## BAs (space group F-43m), coherent (111) twin boundary, a rotation twin, with 2×10²⁰ free holes per cm³
r2SCAN results
expansion normal to the fault plane: 0.025 angstrom

## InAs (space group F-43m), (110) APB, after sliding sideways from the ideal structure, under 3% tensile strain along the plane's normal, counting the work against that constant stress
r2SCAN results
expansion normal to the fault plane: 0.054 angstrom

## GaN (space group P63mc), I2 stacking fault on (0001), under 2% tensile biaxial strain in the plane
r2SCAN results
expansion normal to the fault plane: 0.015 angstrom
change in electron potential energy across the fault in the direction of the cation face: -0.256 eV

## BeO (space group P63mc), extrinsic stacking fault on (0001)
r2SCAN results
expansion normal to the fault plane: 0.02 angstrom
change in electron potential energy across the fault in the direction of the cation face: -0.401 eV

## ZnS (space group P6_3mc), Holt-type inversion boundary lying in the (10-10) plane, after sliding sideways from the ideal structure
r2SCAN results
expansion normal to the fault plane: 0.276 angstrom

## InP (space group F-43m), (110) APB, after sliding sideways from the ideal structure, under 2% tensile biaxial strain in the plane
r2SCAN results
expansion normal to the fault plane: 0.015 angstrom

## Al3Sc (space group Pm-3m), coherent (111) twin boundary
r2SCAN results
remark: rough
expansion normal to the fault plane: -0.05 angstrom

## Sc (space group P6_3/mmc), I2-type BSF on (0001)
r2SCAN results
remark: rough
expansion normal to the fault plane: 0.11 angstrom

## AlSb (space group F-43m), (110) APB, after sliding sideways from the ideal structure, with 2×10²⁰ free electrons per cm³
r2SCAN results
expansion normal to the fault plane: 0.077 angstrom

## Zr (space group P6_3/mmc), (0001) intrinsic stacking fault with ...ABABCBCB... stacking, under 3% compressive strain along the plane's normal, counting the work against that constant stress
r2SCAN results
remark: rough
expansion normal to the fault plane: 0.03 angstrom

## Os (space group P6_3/mmc), (0001) I3 (T2) stacking fault
r2SCAN results
remark: rough
expansion normal to the fault plane: 0.08 angstrom

## ZnSe (space group F-43m), intrinsic-type stacking fault on the (111) plane, under 2% compressive biaxial strain in the plane
r2SCAN results
expansion normal to the fault plane: 0.018 angstrom
change in electron potential energy across the fault in the direction of the cation face: -0.001 eV

## intrinsic SF on (111) in random-alloy ZB Ga0.5Al0.5As, without segregation
r2SCAN results
dilation normal to the fault plane: 0.03 angstrom

## disordered bcc Mo0.667Re0.333 alloy slipped on (110) by half the Burgers vector 1/2[1-11], without segregation
r2SCAN results
remark: rough
dilation normal to the fault plane: 0.14 angstrom

## AlN (space group P6_3mc), inversion boundary (IDB* model) with (10-10) boundary plane, under 3% compressive strain along the plane's normal, counting the work against that constant stress
r2SCAN results
expansion normal to the fault plane: 0.022 angstrom

## GaAs (space group F-43m), three-layer (111) twin lamella, both faces together
r2SCAN results
expansion normal to the fault plane: 0.03 angstrom
change in electron potential energy across the fault in the direction of the cation face: -0.002 eV

## ZrN (space group Fm-3m), cation-plane coherent twin interface on (111)
r2SCAN results
remark: rough
expansion normal to the fault plane: 0.08 angstrom

## AlAs (space group F-43m), intrinsic stacking fault on (111)
r2SCAN results
expansion normal to the fault plane: 0.023 angstrom
change in electron potential energy across the fault in the direction of the cation face: 0.049 eV

## Si (space group Fd-3m), coherent twin boundary on (111), with 2×10²⁰ free holes per cm³
r2SCAN results
expansion normal to the fault plane: 0.025 angstrom

## the midpoint of the slip by 1/2[1-11] on (110) in a random bcc W0.5Mo0.5 alloy, without segregation
r2SCAN results
remark: rough
dilation normal to the fault plane: 0.19 angstrom

## deformation-type (intrinsic) stacking fault on (111) in a random fcc Ir0.5Rh0.5 alloy, without segregation
r2SCAN results
remark: rough
dilation normal to the fault plane: -0.01 angstrom

## InN (space group P6_3mc), I2-type BSF on (0001), with 2×10²⁰ free holes per cm³
r2SCAN results
expansion normal to the fault plane: 0.039 angstrom

## BN (space group F-43m), (111) lamella of four hexagonal-stacked layers, both faces together
r2SCAN results
expansion normal to the fault plane: 0.075 angstrom
change in electron potential energy across the fault in the direction of the cation face: 0.168 eV

## deformation-type (intrinsic) stacking fault on (111) in a random fcc Cu0.917Ga0.083 alloy, without segregation
r2SCAN results
remark: rough
dilation normal to the fault plane: 0.00 angstrom